At the LDA level, a neutral P vacancy in Al2PAs (P3m1) (36-atom cell) (remark: doubtful) shows a total magnetization of the cell of 0.212 μ_B and a largest atomic spin magnetic moment of 0.047 μ_B.

At the r²SCAN level, a neutral In vacancy (V<sub>In</sub>) in indium gallium oxide InGaO<sub>3</sub> (R3c) (40-site supercell) shows a total magnetization of the cell of 3 μ_B and a largest atomic spin magnetic moment of 0.510 μ_B.

At the GGA-PBEsol level, Sb at the Si position (Sb<sub>Si</sub>) in α-cristobalite SiO<sub>2</sub> (x_Sb = 25%) shows a total magnetization of the cell of 1 μ_B and a largest atomic spin magnetic moment of 0.214 μ_B.

At the GGA-PBEsol level, La at the Ba position (La<sub>Ba</sub>) in barium manganese antimonide BaMn<sub>2</sub>Sb<sub>2</sub> (I4/mmm) (substitution level 1/5) (remark: doubtful) shows a total magnetization of the cell of 0.242 μ_B and a largest atomic spin magnetic moment of 3.542 μ_B.